Simulation summary

Li₂HgGeS₂Se₂ in Fmm2, no. 42, +2% (001) biaxial strain, out-of-plane dimension fixed; GLLB-SC; calculated band gap: 2.15 eV
C₆H₂B₂Cl₂S₄ in P1̄, no. 2, 2 GPa; r2SCAN+D3(BJ); calculated band gap: 2.90 eV
Sr₂CaBi₂ in Cmc2₁, no. 36; r²SCAN (remark: doubtful: it relaxed to a cell whose proportions differ from the given one's by over 8%); calculated band gap: 1.25 eV
Na₉NTe₃ in Pm3̄m, no. 221; DD-RSH-CAM; calculated band gap: 1.84 eV
Na₃VTe₄ in R3m, no. 160, 1.5 GPa; PBEsol; calculated band gap: 0.00 eV
SbInO₃ in Pnma, no. 62, +2.4% shear deformation between [010] and [001]; GW (G0W0@r2SCAN); calculated band gap: 2.86 eV
AlB2-type NbB2 in P6/mmm, +2.25% shear strain between [1-100] and [11-20]; HSE06; calculated band gap: 0.00 eV; vs observed: unstrained NbB2 (AlB2 type, P6/mmm): band gap = 0 eV (a metal, no gap)
Sc2Ga3 in Immm; r²SCAN; calculated band gap: 0.00 eV
BeMg2SeTe2 in Imm2, -2.4% biaxial strain in the (010) plane; HSE06; calculated band gap: 2.23 eV
InSbSnTe₄, two-dimensional (2D) nanosheet; vdW-DF; calculated band gap: 0.38 eV
sulphur in Pnnm, no. 58, biaxial ε∥ = +3%, (001) plane; r2SCANh; calculated band gap: 3.13 eV; vs observed: unstrained S (Fddd): band gap = 2.6 eV (300 K)
K2NiF4-type calcium orthogermanate, +1% uniaxial strain parallel to [110]; HSE06; calculated band gap: 5.04 eV
TiSi2C3 in P3m1, at 6 GPa; HSE03; calculated band gap: 1.47 eV
MgSnAs₂ in Cm, no. 8; PBEsol (remark: doubtful: it relaxed to a cell whose proportions differ from the given one's by over 8%); calculated band gap: 0.00 eV
TaNbCN in P1̄, no. 2; PBEsol; calculated band gap: 0.00 eV
PZT 50/50 in Fm3̄m, no. 225; HSEsol; calculated band gap: 3.47 eV
HfRhIn₅ in P4/mmm, no. 123; HSEsol; calculated band gap: 0.00 eV
CsPo in Pbam, +1% biaxial strain in the (001) plane; optB88-vdW; calculated band gap: 0.61 eV
Ga4TaNb3O16 in C2, -2.4% uniaxial strain along [001]; GW (G0W0@r2SCAN); calculated band gap: 4.95 eV
Fe3Pd3Mn2 in Pmmm; TPSS (remark: not the ground state); calculated band gap: 0.00 eV
Al2Se3S2 in Cm; r2SCAN0; calculated band gap: 3.59 eV
IrSbP in P2₁/c, no. 14, biaxial ε∥ = +1.6%, (001) plane; HSE06; calculated band gap: 1.47 eV
Au₂NiSn in R3m, no. 160, +5.4% shear deformation between [11̄00] and [0001]; PBEsol; calculated band gap: 0.00 eV
La₂MnIr₃P₄ in P4̄m2, no. 115; HISS; calculated band gap: 0.00 eV